According to r²SCAN, NpNiSn [No. 62] has an average QTAIM charge of Np of 1.21 e, an average QTAIM charge of Ni of -0.72 e and an average QTAIM charge of Sn of -0.50 e.

At the r²SCAN level, Ti2MnSi2 [P4/mbm] (remark: metallic, and in good metals electrons carry most of the heat) shows a K/μ of 1.36, a longitudinal elastic wave velocity (v<sub>l</sub>) of 7.52 km s⁻¹, a shear wave velocity of 4.58 km s⁻¹, an average sound speed v<sub>avg</sub> of 5.06 km s⁻¹, a T<sub>D</sub> of 618 K and a κ<sub>min</sub> of 1.6 W m⁻¹ K⁻¹.

At the r²SCAN level, YPd3Au4 [Immm] shows a B<sub>0</sub> of 144 GPa.

At the r²SCAN level, Ca2HfTaP4 [P2/m] shows an average QTAIM charge of Ca of 1.40 e, an average QTAIM charge of Hf of 1.92 e, an average QTAIM charge of Ta of 1.72 e and an average QTAIM charge of P of -1.61 e.

At the r2SCAN+rVV10 level, Ga<sub>4</sub>Bi<sub>3</sub>As [No. 215] shows an absorption cross section per unit volume of a small sphere in water from 400 to 700 nm of 9.1 μm²/μm³ and an absorption cross section per unit volume of a small sphere in water from 700 to 1350 nm of 4.3 μm²/μm³.

According to r2SCAN+rVV10, CsK3ZnSb2 [P63/mmc] has an energy above the ground-state hull of 3 meV atom⁻¹, an atomisation energy per atom of 2.11 eV/atom, a ρ<sub>calc</sub> of 3.29 g/cm3 and an energy of formation including the spin-orbit interaction of -0.568 eV/atom.

According to r2SCAN+U, SrCaMnNbO6 [I-4m2, tetragonal] has an electron mass m* in the basal (ab) plane of 0.36 m₀.

According to r²SCAN, Ni5GeP [P4/mmm] has a shear modulus of 79.7 GPa, a Young's modulus of 212 GPa, a Poisson's ratio of 0.33, a ρ<sub>calc</sub> of 8.36 g/cm3, a bulk modulus −V(∂P/∂V) of 211 GPa and a universal anisotropy index (5G_V/G<sub>R</sub> + K<sub>V</sub>/K<sub>R</sub> − 6) of 0.15.

At the r²SCAN level, Pt2InSb [P-6m2] shows a hyperbolic window width of 0.00 eV and an average interband contribution to Im(ε) in the 800–2500 nm range of 17.

At the r2SCAN+U level, TlNiInF<sub>6</sub> [No. 149] shows a Ni–F nearest-neighbor distance of 2.02 Å, an In–F nearest-neighbor distance of 2.09 Å and a Tl–F nearest-neighbor distance of 2.79 Å.

According to r²SCAN, SrZn(CN<sub>2</sub>)<sub>2</sub> [No. 63] has a m<sub>e</sub>* of 1.00 m₀.

According to r2SCAN+rVV10, Mn<sub>2</sub>TaS<sub>6</sub> [No. 12] has a volume scaling exponent of the magnetic moment of 0.38 and a bulk modulus −V(∂P/∂V) of 29.4 GPa.

According to HSE06, ZnH<sub>4</sub>C<sub>4</sub>O<sub>4</sub> [No. 15] has a calculated band gap E<sub>g</sub> of 6.90 eV.

At the r²SCAN level, SrPd<sub>3</sub>Si<sub>2</sub> [No. 74] shows a 4d-projected local density of states at the Fermi level per eV per strontium atom of 0.61, a 4d-projected local density of states at the Fermi level per eV per palladium atom of 0.24 and a 3p-projected local density of states at the Fermi level per eV per silicon atom of 0.42.

According to r²SCAN, WCrSi<sub>2</sub> [No. 99] has an unscreened Drude plasma energy of 3.20 eV, a minimum principal-axis bare plasma energy ħω_p,min of 2.70 eV, a lowest bulk plasmon energy of 22.90 eV, a fraction of incident sunlight absorbed by an opaque specimen of 45 %, a visible light transmittance of a 10 nm film of 18 % and a hyperbolic window width of 0.00 eV.

At the HSE06 level, Rb<sub>2</sub>KDyF<sub>6</sub> [No. 14] (remark: 4f levels left out) shows a calculated smallest valence-to-conduction band separation at the same k-point of 8.65 eV.

At the r2SCAN+rVV10 level, CsBaTa<sub>6</sub>Cl<sub>18</sub> [No. 163] shows a Cs 5p orbital occupancy per atom of 6.0, an occupied Cs 5p band center relative to the Fermi level of -8.58 eV, a Ba 5p orbital occupancy per atom of 6.0, an occupied Ba 5p band center relative to the Fermi level of -13.15 eV, a Ta 5d orbital occupancy per atom of 3.5 and an occupied Ta 5d band center relative to the Fermi level of -3.46 eV.

At the r2SCAN+rVV10 level, Al<sub>7</sub>Te<sub>10</sub> [No. 155] shows an electron DOS effective mass of 2.4 m₀, an effective density of states in the conduction band at 300 K of 9.1e+19 cm⁻³, a CB1–CB2 separation of 0.04 eV, a valence-band hole effective mass of 4.0 m₀, a hole DOS effective mass of 7.4 m₀ and an effective density of states in the valence band at 300 K of 5.1e+20 cm⁻³.

At the r²SCAN level, Sr<sub>2</sub>AgAl<sub>4</sub>Ge<sub>3</sub> [No. 115] shows an average interband contribution to Im(ε) in the 800–2500 nm range of 29.

According to r2SCAN+rVV10, LiSbPo<sub>2</sub> [No. 15] has an unscreened plasma frequency of 1.72 eV, an RMS Fermi velocity of 5.01 ×10⁵ m/s, a ρ·λ of 102 ×10⁻¹⁶ Ω m², a minimum plasma energy ħω_p of 0.93 eV, a maximum plasma frequency of 2.10 eV and a resistivity–mean free path product along the best axis of 74.1 ×10⁻¹⁶ Ω m².

At the r²SCAN level, Y<sub>2</sub>PS [No. 166] shows an unscreened plasma frequency of 5.09 eV, an RMS Fermi velocity of 8.38 ×10⁵ m/s, a ρ·λ of 16.4 ×10⁻¹⁶ Ω m², a minimum plasma energy ħω_p of 4.87 eV, a maximum plasma frequency of 5.20 eV and a resistivity–mean free path product along the best axis of 16.0 ×10⁻¹⁶ Ω m².

According to r²SCAN, Li<sub>6</sub>Po<sub>2</sub>Se [No. 139] has a r2SCAN gap without SOC of 2.62 eV.

At the r²SCAN level, La<sub>2</sub>TaIr<sub>4</sub>Ge<sub>3</sub> [No. 115] shows a real part of the dielectric function at 633 nm of 8.6 and an ε<sub>2</sub> at 633 nm of 14.

At the r²SCAN level, Rh<sub>2</sub>GaAl [No. 123] shows an unscreened Drude plasma energy of 4.93 eV, a minimum principal-axis bare plasma energy ħω_p,min of 4.62 eV, a lowest bulk plasmon energy of 19.74 eV, a fraction of incident sunlight absorbed by an opaque specimen of 49 %, a visible light transmittance of a 10 nm film of 33 % and a hyperbolic window width of 0.00 eV.